DFT results

4H-silicon carbide (P6_3mc), (Cl_C + B_C) complex, lowest-energy configuration for each charge state by DD-r²SCAN (remark: not checked against measurements) -> lowest principal value of the elastic dipole (positive if it expands the crystal) (charge 0) 21.2 eV, middle principal value of the elastic dipole (positive if it expands the crystal) (charge 0) 23.5 eV, highest principal value of the elastic dipole (positive if it expands the crystal) (charge 0) 28.2 eV
Ni2Al3 (P-3m1), interstitial Ru next to a vacancy of Al, vacancy on the 2d Al site, in a hole beside the vacant site by PBEsol (remark: not checked against measurements) -> formation energy relative to that of Ru on Al's site, at the 2d Al site -0.04 eV, formation energy relative to that of Ru's most stable site (extreme Ni-rich limit, where a native defect costs no energy) 2.38 eV, formation energy relative to that of Ru's most stable site (extreme Al-rich limit, where a native defect costs no energy) 3.14 eV, formation energy relative to that of Ru's most stable site (chemical potentials midway between their two extremes) 2.69 eV